{"formula": "indium gallium zinc oxide (InGaZnO4)", "sg": "P2/m", "case": "Va_In center, ordered alloy", "xc": "HSE", "remark": "the host may rearrange around v_In(0)", "transition level ε(0/2-) measured from the VBM [eV]": 1.38, "transition level ε(0/2-) measured down from the CBM [eV]": 1.60}
{"formula": "Ba14Cu2In4N7", "sg": "P2/m", "case": "(001) surface, ending in 2 In over In and, on the other side, ending in 2 Ba over N", "xc": "r²SCAN+rVV10", "surface energy averaged over both terminations [J/m^2]": 0.61, "mean surface stress (f_xx + f_yy)/2 (tension positive) [N/m]": -0.2}
{"formula": "wurtzite magnesium telluride", "case": "N_Te center", "xc": "r²SCAN+rVV10 with HSE06 band edges", "300 K emission peak width (FWHM) for capture of a CBM electron by the 0 charge state [eV]": 0.50}
{"formula": "wurtzite gallium(III) antimonide", "sg": "P63mc", "case": "(21-30)-oriented surface, top layer GaSb, then GaSb", "xc": "r²SCAN+rVV10", "perpendicular relaxation of the outermost gallium atoms away from the slab's central plane [Å]": -0.60, "perpendicular relaxation of the outermost antimony atoms away from the slab's central plane [Å]": 0.23}
{"formula": "orthorhombic calcium bismuth tantalate", "case": "La_Ca center", "xc": "r²SCAN with HSE06 band edges", "remark": "further charges may be stable", "number of unpaired electrons per defect of charge +1": 0.00, "number of unpaired electrons per defect of charge 0": 1}
{"formula": "Mg3MoN4", "sg": "Pmn21", "case": "Mo on Mg's site, site 4b at 0.25 0.33 0.5", "xc": "r²SCAN with HSE06 band edges", "E_ZPL (hole capture, initial charge +1) [eV]": 2.17, "Franck-Condon shift d_FC for capture of a hole by a center of charge +1 [eV]": 0.73, "mean energy of the phonons coupled to hole capture by a centre of charge +1 [meV]": 58, "Huang–Rhys factor (lower bound) for hole capture in the +1 charge state": 12.4, "classical energy barrier for hole capture by multiphonon emission at charge +1 [eV]": 0.71, "emission peak energy for radiative hole capture in charge state +1 [eV]": 1.44}
{"formula": "Ba6Bi3O", "sg": "Cmc21", "case": "(010)-oriented surface, top layer 2 Ba, then Ba", "xc": "r²SCAN+rVV10", "azimuthally averaged tensile surface stress [N/m]": 0.0}
{"formula": "ordered In0.5Al0.5N", "sg": "Pna21", "case": "N_i center, at the chemical potentials of the host's decomposition phases", "xc": "r²SCAN with HSE06 band edges", "charge-state +3 formation energy (E_F at the VB maximum) [eV]": 1.47, "charge-state +1 formation energy (E_F at the VB maximum) [eV]": 2.22, "charge-state 0 formation energy (E_F at the VB maximum) [eV]": 4.35, "charge-state -1 formation energy (E_F at the VB maximum) [eV]": 7.18}
{"formula": "CsSbClF3", "sg": "I-42m", "case": "(101)-oriented surface, top layer half a plane of F, then half a plane of F and F, from the bulk band edges", "xc": "r²SCAN", "VBM depth below vacuum [eV]": 6.81}
{"formula": "Mg4Ir7As6", "sg": "Im-3m", "case": "(100)-oriented surface, top layer half a plane of Mg4Ir2, then As", "xc": "r²SCAN", "surface formation energy [J/m^2]": 1.41}
{"formula": "magnesium tetraphosphide (MgP4)", "sg": "P21/c", "case": "Si_P center, Wyckoff 4e, x = 0.4, y = 0.61, z = 0.1", "xc": "r²SCAN with HSE06 band edges", "transition level ε(0/-) measured from the VBM [eV]": 0.10, "transition level ε(0/-) measured down from the CBM [eV]": 1.10}
{"formula": "spinel zinc indate", "sg": "Fd-3m", "case": "(100)-oriented surface, top layer half a plane of Zn, then In2O4, from the bulk band edges", "xc": "r²SCAN", "VBM depth below vacuum [eV]": 6.27}
{"formula": "Sc4GeTe4", "sg": "C2/m", "case": "(101)-oriented surface, top layer ScTe2 (out of Sc4GeTe4), then Sc3GeTe2 (out of Sc4GeTe4) and Sc4GeTe4", "xc": "r²SCAN+rVV10", "work function Φ [eV]": 5.00}
{"formula": "ordered Ge0.3125Si0.6875", "sg": "P1", "case": "(001)-oriented surface, top layer Si, then Ge, Si and Ge, from the bulk band edges", "xc": "HSE", "VBM depth below vacuum [eV]": 4.99}
{"formula": "Tb3CuSiSe7", "sg": "P63", "case": "F on Se's site, site 6c at 0.1 0.58 0.74, in the growth that favours it most", "xc": "r²SCAN with HSE06 band edges", "charge-state +1 formation energy (E_F at the VB maximum) [eV]": 0.23, "charge-state -1 formation energy (E_F at the VB maximum) [eV]": 3.72, "charge-state -2 formation energy (E_F at the VB maximum) [eV]": 6.43, "charge-state -3 formation energy (E_F at the VB maximum) [eV]": 8.68}
{"formula": "ordered In0.75Al0.25P", "sg": "P-43m", "case": "(210)-oriented surface, top layer P, then InAl, from the bulk band edges", "xc": "HSE", "VBM depth below vacuum [eV]": 5.45}
{"formula": "Sr2HfGeO6", "sg": "P4/mmm", "case": "(100)-oriented surface, top layer HfGeO4, then Sr2O2, from the bulk band edges", "xc": "r²SCAN", "VBM depth below vacuum [eV]": 6.41}
{"formula": "selenium monosulfide (SeS)", "sg": "Fddd", "case": "(001)-oriented surface, top layer Se, then 2 S, from the bulk band edges", "xc": "r²SCAN+rVV10", "VBM depth below vacuum [eV]": 5.09}
{"formula": "Ge2Te3", "sg": "P-31m", "case": "(10-11)-oriented surface, top layer Te, then Ge", "xc": "r²SCAN+rVV10", "surface formation energy [J/m^2]": 0.40}
{"formula": "calcium metaniobate (CaNb2O6)", "sg": "C2/m", "case": "(10-1)-oriented surface, top layer O, then O and NbO", "xc": "r²SCAN", "E − E_VBM of occupied surface states [eV]": 0.60, "azimuthally averaged tensile surface stress [N/m]": 1.8}
{"formula": "Mn2SnS4", "sg": "Cmmm", "case": "(110)-oriented surface, top layer half a plane of MnSn, then 2 S", "xc": "r²SCAN", "perpendicular relaxation of the outermost manganese atoms away from the slab's central plane [Å]": -2.17, "perpendicular relaxation of the outermost tin atoms away from the slab's central plane [Å]": 0.00}
{"formula": "Mn3CoB4", "sg": "Pm", "case": "(001)-oriented surface, top layer Co, then B", "xc": "r²SCAN", "work function Φ [eV]": 4.23}
{"formula": "Ag2HgSnTe2S2", "sg": "C2", "case": "F_S center, at the chemical potential limit most favorable to the defect", "xc": "r²SCAN+rVV10 with HSE06 band edges", "remark": "further charges may be stable", "defect formation energy with E_F halfway between the VBM and CBM [eV]": 0.96}
{"formula": "La4Bi2S9", "sg": "Pnma", "case": "Bi_S center, 4c site at fractional coordinates (0.44, 0.25, 0.21), growth optimized for forming this defect", "xc": "r²SCAN+rVV10 with HSE06 band edges", "remark": "further charges may be stable", "charge-state +3 formation energy (E_F at the VB maximum) [eV]": -0.25, "charge-state +2 formation energy (E_F at the VB maximum) [eV]": 0.56, "charge-state +1 formation energy (E_F at the VB maximum) [eV]": 0.99, "charge-state 0 formation energy (E_F at the VB maximum) [eV]": 2.10, "charge-state -1 formation energy (E_F at the VB maximum) [eV]": 3.17}